Simulation summary

We ran transition-state theory on PBE0-D3(BJ) on r²SCAN+rVV10 geometries on one HF molecule in glassy GeS2 (remark: not checked against measurements; a learned potential made the glass; uncertain by an order of magnitude or more; a real film may be far more permeable) and found that its base-10 logarithm of the dilute-gas permeability P in mol/(m s Pa) at 200 °C, median across 5 cells is -13.9 and its base-10 logarithm of the dilute-gas permeability P in mol/(m s Pa) at 400 °C, median across 5 cells is -14.1.
When one H2 molecule in glassy CaMgSi2O6 (at one cell's bottleneck, in a ring of 2 Ca, 1 Mg, 4 Si and 7 O atoms, centred 1.47 Å from the nearest atom of the undisturbed glass, closest contact H to O 1.75 Å) is calculated with transition-state theory on r²SCAN+rVV10 (remark: not checked against measurements; a learned potential made the glass; bonds of the glass change; uncertain by an order of magnitude or more; a real film may be far more permeable), the decadic logarithm of the gas permeability coefficient in mol·m⁻¹·s⁻¹·Pa⁻¹ for that cell at infinite dilution and 25 °C is -31.9, the decadic logarithm of the gas permeability coefficient in mol·m⁻¹·s⁻¹·Pa⁻¹ for that cell at infinite dilution and 200 °C is -25.2, the decadic logarithm of the gas permeability coefficient in mol·m⁻¹·s⁻¹·Pa⁻¹ for that cell at infinite dilution and 400 °C is -21.8 and the decadic logarithm of the gas permeability coefficient in mol·m⁻¹·s⁻¹·Pa⁻¹ for that cell at infinite dilution and 900 °C is -18.3.